Ti2VS2Se4 in P3m1
functional: rev-vdW-DF2
magnetization M: 0.07 μB per atom

Ba<sub>2</sub>Cl<sub>3</sub>Br in P-3m1, trigonal
functional: DFT (PBEsol)
remark: without LO-TO splitting
ω<sub>max</sub>(Γ): 213 cm⁻¹

SnTe in Pnma, orthorhombic
functional: rev-vdW-DF2
remark: doubtful: the gap is so narrow that the bands may be crossed or inverted
calculated energy band gap: 0.02 eV
experiment: SnTe (rock salt): band gap = 0.18 eV (300 K, direct)

WMoSeTe3 in P-6m2
functional: hybrid DFT (HSE06)
calculated direct band gap: 0.686 eV

NO<sub>2</sub> in P2<sub>1</sub>/c, monoclinic
functional: rMGGAC
calculated direct band gap: 3.087 eV

Cu<sub>2</sub>CdHfSe<sub>4</sub> in I-42m, tetragonal, under uniaxial strain of -0.5% in the [001] direction
functional: optB88-vdW
calculated direct band gap: 0.993 eV

PdCu<sub>2</sub>Zn<sub>2</sub> in R-3m, rhombohedral
functional: PBEsol+SOC
DOS near E<sub>F</sub> (about ±0.2 eV): 0.241 states/eV per atom

Ni<sub>5</sub>Co<sub>2</sub>Sn in I4/mmm, tetragonal, at 2.5 GPa
functional: DFT (r2SCAN)
magnetization M: 0.75 μB per atom

SnSiC<sub>2</sub> in R3m, rhombohedral, lattice fixed to that of GeSiC<sub>2</sub>
functional: rev-vdW-DF2
remark: without LO-TO splitting
ω<sub>max</sub>(Γ): 1039 cm⁻¹

CaSn<sub>2</sub>Te<sub>3</sub> in P-3m1, trigonal, (0001) in-plane biaxial strain of -2%
functional: hybrid DFT (HSE06)
calculated energy band gap: 0.95 eV

Pt<sub>8</sub>Al in I4/mmm, tetragonal
functional: OFR2
E<sub>f</sub>: -0.32 eV per atom

LuCrB<sub>4</sub> in Cmmm, orthorhombic
functional: PBEsol+DMFT
largest lasting magnetic moment of any d shell in the paramagnetic regime: 0.210 μB
largest unscreened (instantaneous) d-shell local moment: 1.893 μB
quasiparticle mass renormalisation: 1.222

BaFe<sub>4</sub>O<sub>7</sub> in P6<sub>3</sub>/m, hexagonal, under uniaxial strain of +1.5% in the [1-100] direction
functional: DFT (PBEsol)
remark: not the ground state; doubtful
E(ε) − E(0): 1.009 meV atom⁻¹
uniaxial normal stress (compression negative): 1.772 GPa

C<sub>16</sub>H<sub>6</sub>S<sub>6</sub> in C2/c, monoclinic, at 1.5 GPa
functional: HSE06+D3(BJ)
electron effective mass: 2.39 m_e

PdNiIn4 in P4/mmm
functional: MS-PBEl
E<sub>f</sub>: -0.30 eV per atom

Ga<sub>6</sub>Al<sub>2</sub>Se<sub>5</sub>S<sub>3</sub> in P3m1, trigonal
functional: rev-vdW-DF2
E<sub>f</sub>: -0.68 eV per atom